Computed values

Formula & Symmetry & Case & Theory & Remark & Surface energy σ [J m⁻²] & lab value \\
\hline
(001)-oriented tetragonal KHF$_2$ surface & - & - & r²SCAN+rVV10 & - & 0.4 & - \\
(10$\bar{1}$0)-oriented Ba$_2$RhPt surface & P$\bar{3}$m1 & - & DFT (r2SCAN) & - & 0.6 & - \\
(100)-oriented CdO surface & Fm$\bar{3}$m & - & DFT (r2SCAN) & - & 0.8 & CdO (Fm-3m): mean surface energy 0.5 J/m² (rough surface enthalpy from heat of dissolution of powder, heat of solution calorimetry) \\
(110)-oriented Cs$_2$CuAuS$_2$ surface & C2/m & - & r²SCAN+rVV10 & - & 0.2 & - \\
BaOsO5 & P4 & (111) surface & r²SCAN+rVV10 & perhaps lowered by a distortion & 0.3 & - \\
(011)-oriented TlNO$_2$ surface & Amm2 & - & r²SCAN+rVV10 & may be polar & 0.4 & - \\
(0001)-oriented delafossite AgScO$_2$ surface & R$\bar{3}$m & - & r²SCAN+rVV10 & - & 1.6 & - \\
ScBeAlC2 & P2/m & (11-1) surface & DFT (r2SCAN) & - & 1.6 & - \\
(112)-oriented ScGa$_2$ surface & Imma & - & DFT-PBE & - & 1.0 & - \\
CrIr & Pmma & (011) surface, no spin & DFT-PBE & - & 2.8 & - \\
delafossite LaCuO2 & R-3m & (01-12) surface & r²SCAN+rVV10 & - & 0.7 & - \\
(010)-oriented NaTl$_3$OBr$_2$ surface & Imm2 & - & rev-vdW-DF2 & - & 0.1 & - \\
(111)-oriented AlSi$_3$C$_4$ surface & P$\bar{4}$3m & - & DFT (r2SCAN) & - & 2.5 & - \\
(20$\bar{2}$1)-oriented AcIr$_3$B$_2$ surface & P6/mmm & - & DFT (r2SCAN) & - & 1.4 & - \\
(0001)-oriented ScHfV$_2$Si$_2$ surface & P$\bar{3}$m1 & - & DFT (r2SCAN) & - & 1.6 & - \\
(001)-oriented Sr$_{12}$O$_{11}$ surface & P4/mmm & - & r²SCAN+rVV10 & - & 0.5 & - \\
(100)-oriented ThO surface & Fm$\bar{3}$m & - & r²SCAN+rVV10 & - & 1.5 & - \\
(001)-oriented RbLaPt$_4$ surface & Pmma & alternate slab termination & r²SCAN+rVV10 & - & 1.0 & - \\
(111)-oriented MgCu2-type BaPt$_2$ surface & - & alternate slab termination & DFT (r2SCAN) & - & 1.0 & - \\
(210)-oriented CuS surface & F$\bar{4}$3m & - & DFT (r2SCAN) & - & 0.6 & - \\
(10$\bar{1}$1)-oriented Mg$_2$Sn surface & P$\bar{6}$2m & - & DFT (r2SCAN) & - & 0.6 & - \\
(11$\bar{2}$0)-oriented Mo$_5$N$_6$ surface & P6$_3$/mcm & - & DFT (r2SCAN) & - & 2.7 & - \\
(103)-oriented ThRu$_2$P$_2$ surface & I4/mmm & - & r²SCAN+rVV10 & - & 1.5 & - \\
Bi2InS4Cl & C2/m & (10-1) surface & vdW-DF3-opt2 & - & 0.3 & - \\
(110)-oriented La$_3$InB surface & Pm$\bar{3}$m & - & DFT-PBE & - & 0.8 & - \\
(100)-oriented KPd$_3$H surface & Pm$\bar{3}$m & - & r²SCAN+rVV10 & perhaps lowered by a distortion & 0.6 & - \\
La2Ti2Ge2H3 & I4/mmm & (001) surface & r²SCAN+rVV10 & - & 1.3 & - \\
(011)-oriented Ti$_2$TaNb surface & Immm & - & r²SCAN+rVV10 & - & 2.4 & - \\
(001)-oriented Ta$_2$NbBi surface & P4/mmm & - & r²SCAN+rVV10 & - & 0.3 & - \\
(103)-oriented CuKrAt surface & P4/nmm & - & r²SCAN+D4 & - & 0.1 & - \\
(0001)-oriented Y$_2$SiI surface & P$\bar{3}$m1 & - & DFT (r2SCAN) & - & 0.4 & - \\
(10$\bar{1}$1)-oriented AgCoS$_2$ surface & R3m & spin polarization neglected & r²SCAN+rVV10 & - & 0.9 & - \\